Simulation summary

formula & space group & case & method & separation of the vanadium–aluminum neighbours most extended by the load at 12.5% applied tensile strain [Å] & separation of the vanadium–aluminum neighbours most extended by the load at 15% applied tensile strain [Å] & separation of the vanadium–aluminum neighbours most extended by the load at 17.5% applied tensile strain [Å] & separation of the vanadium–aluminum neighbours most extended by the load at 20% applied tensile strain [Å] & separation of the vanadium–aluminum neighbours most extended by the load at 22.5% applied tensile strain [Å] \\
\hline
vanadium trialuminide & I4/mmm & D022 structure, in tension along [110], other stresses relaxed & DFT (r2SCAN) & 2.977 & 3.043 & 3.109 & 3.175 & 3.241 \\